When Sc-doped 180° (010) domain wall (Sc on the Hf site) in the polar orthorhombic Pca2_1 phase of HfO2 (with the tetragonal pattern reversed and the polar layers in register, which is locally Pbca, charge -1, defect at (0, 0, 0) of the non-polar parent's cell, one defect per 53 Å² of wall, wall moving with oxygen crossing the cation plane) is calculated with PBEsol on r2SCAN+rVV10 geometries (remark: not checked against measurements; uncorrected for its images' field, which can attract the wall), the domain-wall step barrier through the defect, easier direction is 0.877 eV, the migration barrier for the domain-wall step through the defect, harder direction is 0.883 eV, the ΔE_barrier for the DW to pass the defect, overall, easier direction is 0.877 eV and the overall DW propagation barrier across the defect site (harder direction) is 0.883 eV.
When rhodium at the titanium position (Rh_Ti) in rock-salt TiN is calculated with DFT (PBEsol) (remark: not checked against measurements), the defect relaxation volume is 1.7 Å³, the biaxial strain coefficient of the formation energy, (001) plane, tensile strain positive is -51 meV/% and the slope of defect formation energy vs. axial tensile strain, uniaxial stress in the [100] direction is -21 meV/%.
When the reaction CNH* → CN* + H* on Si-terminated Mo3Si(110) is calculated with optB88-vdW//rev-vdW-DF2 (remark: not checked against measurements), the energy of reaction with all species adsorbed separately is 0.45 eV.
We ran LAK on r2SCAN geometries on an O atom (bonded to 4 In at 2.11 to 2.32 Å) in amorphous mixed oxide of indium, gallium and zinc in the atomic proportions 5:1:3 (defect-free, quenched sample 4) (remark: such values missed their lab check; a learned potential made the glass) and found that its ¹⁷O quadrupolar coupling constant C_Q is 2.97 MHz.
We ran harmonic transition-state theory on optB88-vdW//rev-vdW-DF2 on the reaction CH3NCH* → CH3N* + CH* on Si-terminated TiSi(210) (axes b < c < a) (remark: the same calculation in rev-vdW-DF2 missed its lab check on barriers) and found that its log10 of the forward rate constant in s⁻¹ at 200 °C is 4.9, its log10 of the forward rate constant in s⁻¹ at 300 °C is 6.4, its log10 of the forward rate constant in s⁻¹ at 400 °C is 7.5 and its lg(k_rev/s⁻¹) at 300 °C, site-normalised, unit coverages is -2.2.
We ran DFT-LDA on Co-doped m-Hf0.5Zr0.5O2 (P21/c), 3.12 cat% Co, with 1.56% compensating O vacancies (stress-free, one quasi-random Zr16Hf15CoO63 cell) (remark: not checked against measurements) and found that its shortest pseudocubic lattice parameter is 5.072 angstrom, its middle pseudocubic lattice parameter is 5.147 angstrom and its longest pseudocubic lattice parameter is 5.233 angstrom.
When the reaction [C2H5O]* + Mo(PhEt)2 → [C2H5O]Mo(PhEt)* + PhEt (Mo(PhEt)2 = bis(ethylbenzene)molybdenum) at a full inhibitor layer of ethanol (bound by EtOH → C2H5O* + ½ H2; 5.9 per nm²), less one molecule per cell, on Mo(110) (clean surface) (1.54 nm² cell, gas at 10 Pa) is calculated with transition-state theory on rev-vdW-DF2//r2SCAN+rVV10 (remark: not checked against measurements; from a constrained structure, not a true saddle; the reference layer relaxed to a lower form; with estimated vibrations), the log10 of the forward rate constant from the adsorbed state (s⁻¹) at 250 °C is -11.6.
We ran ωB97X-D3(BJ) on an intermediate of the gas-phase ligand exchange Rh(MeCp)(chd) + AlH3 → RhH(chd) + AlH2(MeCp) (singlet, with both the old and the new bonds; chd: 1,3-cyclohexadiene) and found that its entropy difference ΔS vs. free reactants (298 K, 1 bar) is -160.5 J/(mol K), its internuclear distance R(Rh–Al) of the additional bond between the two reactant fragments is 2.38 angstrom, its bond order (Mayer) of the additional Rh···Al bonding interaction between the reactants is 0.52, its internuclear distance R(Rh–H) of the additional bond between the two reactant fragments is 1.73 angstrom, its bond order (Mayer) of the additional Rh···H bonding interaction between the reactants is 0.41 and its net Hirshfeld charge on the first reactant moiety is 0.05 e.
When tetrakis(dimethylamido)hafnium adsorbed on a full inhibitor layer of pivalic acid (bound by tBuCOOH + OH* → C5H9O2* + H2O; 2.8 per nm²) on amorphous SiO2 with 4.1 OH per 100 Å² of surface (1.45 nm² cell, gas at 10 Pa) is calculated with transition-state theory on rev-vdW-DF2//r2SCAN+rVV10 (remark: not checked against measurements; one patch of a glass that a learned potential made; the slab has a lower form; with estimated vibrations), the lg θeq for molecular adsorption at 250 °C, with no reactions considered is -9.2.
When CH3N(C)CH2C* → CH3N(C)CHC* + H* on Ni(111) is calculated with rev-vdW-DF2, the transition-state C–H bond length for the bond being broken is 1.56 angstrom, the TS imaginary mode frequency with a frozen slab (absolute value) is 988 cm^-1, the q_ads(TS), net Bader charge is -0.69 e and the E_ZPE(TS) − E_ZPE(IS) is -0.16 eV.
When a C atom (bonded to 3 H and C; one of 2 alike) of intact adsorbed iPrOH on TaN(100) (cubic, clean, distorted) (coverage 0.65 per nm²) is calculated with r2SCAN ΔSCF on r2SCAN+rVV10 geometries (remark: not checked against measurements; the thin slab distorts; the surface is metastable, as it has a lower form; the slab is probably too thin, so it may be 0.4 eV off; the hole is probably overscreened in this small cell), the core-level C 1s binding-energy shift (relative to C bonded to 3 H and C in gaseous iPrOH, after adding the adsorbate-free surface's work function) is -1.10 eV and the final-state (screening) part of the C 1s shift (relative to C bonded to 3 H and C in gaseous iPrOH, after adding the adsorbate-free surface's work function) is -1.87 eV.
We ran RPBE on CF adsorbed on bare NiSi(010), in the setting Pnma, whose b is the shortest axis (coverage 0.89 per nm², intact) (remark: the thin slab distorts; the surface is metastable, as it has a lower form; a bond of the surface opens) and found that its shortest bond length between an C atom of the adsorbate and an Si atom of the surface is 1.89 angstrom.